First-principles data

Formula & System & Theory & Remark & Lowest principal static permittivity & Middle principal static permittivity & Highest principal static permittivity \\
\hline
perovskite-type BaZrO3 with 1 Zr atom and 2 O atoms removed from a cell of 8 formula units & 0 K clamped monodomain response, lowest-energy atomic arrangement found, zero-stress geometry in Pm, axes apc ≤ bpc ≤ cpc & DFT-LDA & the same calculation in r2SCAN+rVV10 missed its lab check; the cell is polar, so this may be a frozen ferroelectric's response & 34.0 & 44.7 & 64.2 \\
Mg-substituted BaZrO3 perovskite (1 Mg replacing Zr, 1 O vacancy, 8-f.u. cell) & most stable ordering found, relaxed to zero stress, space group P4mm, pc axes ordered a ≤ b ≤ c, single domain at 0 K, clamped lattice & r2SCAN+rVV10 with PBEsol's Born charges and ε∞ & this method missed its lab check; functionals disagree on whether it's polar; its symmetry isn't settled & 37.8 & 37.8 & 42.9 \\
periodic (111) heterostructure of alternating BaTiO3 and CaTiO3 perovskite layers & m = 3, n = 1 alternating cation planes, zero-stress cell, space group P1, pseudocubic axes ordered a ≤ b ≤ c, one domain, 0 K, fixed strain & DFT (PBEsol) & the same calculation in r2SCAN+rVV10 missed its lab check; the cell is polar, so this may be a frozen ferroelectric's response & 25.2 & 145 & 264 \\
anatase cell of 16 TiO2 units with 4 of its Ti sites occupied by P and 1 left vacant & lowest-energy configuration found, relaxed to zero stress, space group P1, parent anatase axes with a ≤ b, single domain at 0 K and constant strain & r2SCAN+rVV10 with PBEsol's Born charges and ε∞ & this method missed its lab check & 14.8 & 24.6 & 30.9 \\
perovskite CaTiO3 with 1 La for Ca and 1 Na for Ca in 8 formula units & lowest arrangement found, stress-free, space group Pm, pseudocubic axes a ≤ b ≤ c, single domain at 0 K and fixed strain & DFT-LDA & the same calculation in r2SCAN+rVV10 missed its lab check; the perovskite cell's tilts and polarity may come from its cation order; the cell is polar, so this may be a frozen ferroelectric's response; r2SCAN+rVV10 overestimates undoped CaTiO3's permittivity & 115 & 133 & 174 \\
KTaO3 in its perovskite form & biaxially strained (110) film (-2%), Amm2, pc axes labelled so that a ≤ b, one domain, 0 K, fixed strain & DFT (PBEsol) & the same calculation in r2SCAN+rVV10 missed its lab check; a very soft mode makes the permittivity uncertain normal to the film; functionals disagree on whether it's polar; the cell is polar, so this may be a frozen ferroelectric's response; the soft mode is very sensitive to the pseudopotentials & 51.9 & 341 & 1460 \\